{"formula": "Hf6MnAs2", "sg": "P31m", "case": "neutral Hf vacancy (14-fold site), 27-atom cell, from the pure elements", "xc": "MACE-MPA-0 (machine-learned potential)", "E_form [eV]": 2.26}
{"formula": "Ta3Nb5", "sg": "P4/mmm", "case": "neutral Ta vacancy (site 2 of 2), 32-atom cell, Nb-rich", "xc": "MACE-MPA-0 (machine-learned potential)", "E_form [eV]": 2.61}
{"formula": "In2Pd9Sb", "sg": "#123", "case": "neutral Pd vacancy (V_{Pd}) (site 4 of 4), relative to the pure elements, supercell of 24 atoms", "xc": "MS1", "remark": "doubtful: it includes the strain energy of another functional's geometry", "E_form [eV]": 1.06}
{"formula": "WSSe", "sg": "#51", "case": "neutral Se interstitial (Se_{i}), relative to the pure elements, supercell of 24 atoms", "xc": "r²SCAN+rVV10", "remark": "doubtful: it includes the strain energy of another functional's geometry", "E_form [eV]": 3.07}
{"formula": "Sc4CN", "sg": "P2/m", "case": "neutral N interstitial, 24-atom cell, from the pure elements", "xc": "GGA-PBEsol", "E_form [eV]": -2.92}
{"formula": "CdLaCsTe3", "sg": "#63", "case": "neutral La vacancy (V_{La}), relative to the pure elements, supercell of 36 atoms", "xc": "HSE", "remark": "doubtful: it includes the strain energy of another functional's geometry", "E_form [eV]": 7.19}
{"formula": "InZnPt2Sr", "sg": "#119", "case": "neutral Pt-on-In antisite (Pt_{In}), relative to the pure elements, supercell of 25 atoms", "xc": "HSE", "remark": "doubtful: it includes the strain energy of another functional's geometry", "E_form [eV]": 0.63}
{"formula": "MgIn2Po4", "sg": "I-4", "case": "neutral Po-on-Mg antisite, 35-atom cell, from the pure elements", "xc": "SG4", "remark": "doubtful", "E_form [eV]": 2.43}
{"formula": "RbMnVBr6", "sg": "P312", "case": "neutral V interstitial, 27-atom cell, from the pure elements", "xc": "r²SCAN+rVV10", "remark": "doubtful: it includes the strain energy of another functional's geometry", "E_form [eV]": -2.56}
{"formula": "Mo4NbTaP6", "sg": "#187", "case": "neutral Mo vacancy (V_{Mo}) (site 1 of 2), relative to the pure elements, supercell of 48 atoms", "xc": "r²SCAN+SOC", "remark": "doubtful: it includes the strain energy of another functional's geometry", "E_form [eV]": 2.75}
{"formula": "ordered Sn0.0625Si0.4375Ge0.5", "sg": "#111", "case": "neutral Si vacancy (V_{Si}) (site 1 of 4), relative to the pure elements, supercell of 32 atoms", "xc": "HSE", "remark": "doubtful: it includes the strain energy of another functional's geometry", "E_form [eV]": 2.94}
{"formula": "ordered InTe0.5Se0.5", "sg": "#166", "case": "neutral Te-on-In antisite (Te_{In}), relative to the pure elements, supercell of 28 atoms", "xc": "PET-MAD-S 1.6 (machine-learned potential)", "E_form [eV]": 1.23}
{"formula": "SnPt5P", "sg": "#123", "case": "neutral Sn vacancy (V_{Sn}), relative to the pure elements, supercell of 28 atoms", "xc": "rev-vdW-DF2", "remark": "doubtful: it includes the strain energy of another functional's geometry", "E_form [eV]": 0.82}
{"formula": "Zn4HgMgS6", "sg": "#156", "case": "neutral Li at an interstitial site (Li_{i}), relative to the pure elements, supercell of 36 atoms", "xc": "r²SCAN", "E_form [eV]": 0.16}
{"formula": "ScK2SbTe4", "sg": "#10", "case": "neutral Sb vacancy (V_{Sb}), relative to the pure elements, supercell of 32 atoms", "xc": "GGA-PBEsol", "E_form [eV]": 2.77}
{"formula": "V3P", "sg": "#223", "case": "neutral P vacancy (Vac_{P}), 32-atom simulation cell, V-rich chemical potentials", "xc": "r²SCAN-L", "remark": "doubtful: it includes the strain energy of another functional's geometry", "E_form [eV]": 3.38}
{"formula": "AlZr2Sc", "sg": "#123", "case": "neutral N at an interstitial site (N_{i}), relative to the pure elements, supercell of 32 atoms", "xc": "vdW-DF3-opt2", "remark": "doubtful: it includes the strain energy of another functional's geometry", "E_form [eV]": -3.75}
{"formula": "Bi3La8Te4Se", "sg": "#166", "case": "neutral La vacancy (V_{La}) (next to 3 Bi and 3 Te), relative to the pure elements, supercell of 32 atoms", "xc": "r²SCAN+D3(BJ)", "E_form [eV]": 2.56}
{"formula": "Al4Ag3", "sg": "#146", "case": "neutral Al interstitial (Al_{i}), 28-atom simulation cell, Al-rich chemical potentials", "xc": "vdW-DF2", "remark": "doubtful: it includes the strain energy of another functional's geometry", "E_form [eV]": 3.63}
{"formula": "Al (aluminum)", "case": "neutral C at an interstitial site (C_{i}), relative to the pure elements, supercell of 27 atoms", "xc": "MACE-MPA-0 (machine-learned potential)", "E_form [eV]": 1.05}
{"formula": "Zn2AgMgSe4", "sg": "#121", "case": "neutral Ar at an interstitial site (Ar_{i}), relative to the pure elements, supercell of 32 atoms", "xc": "TM", "remark": "doubtful: it includes the strain energy of another functional's geometry", "E_form [eV]": 0.54}
{"formula": "TaZr7C4N4", "sg": "#6", "case": "neutral O at an interstitial site (O_{i}), relative to the pure elements, supercell of 32 atoms", "xc": "MACE-MPA-0 (machine-learned potential)", "E_form [eV]": 0.07}
{"formula": "D022 Ni3Mo", "case": "neutral Mo-on-Ni antisite (Mo_{Ni}) (site 1 of 2), 36-atom simulation cell, Mo-rich chemical potentials", "xc": "HSE", "remark": "doubtful: it includes the strain energy of another functional's geometry", "E_form [eV]": 0.75}
{"formula": "AlCu5P", "sg": "#123", "case": "neutral H at an interstitial site (H_{i}), relative to the pure elements, supercell of 28 atoms", "xc": "OFR2", "remark": "doubtful: it includes the strain energy of another functional's geometry", "E_form [eV]": 0.41}